{"compound": "Mg2NiIn8", "space_group": "P4/mmm", "system": "(001) surface", "method": "DFT-r2SCAN", "remark": "on the MgIn side of (001), next to In and Mg", "r²SCAN barrier height ΔE‡ for dissociating adsorbed CO [eV]": 1.58, "dissociative adsorption barrier of gas-phase CO (r2SCAN) [eV]": 1.17, "r2SCAN dissociative adsorption energy of CO (adjacent fragments) [eV]": -0.58, "energy of the CO dissociation transition state with the r2SCAN functional [eV]": 1.17}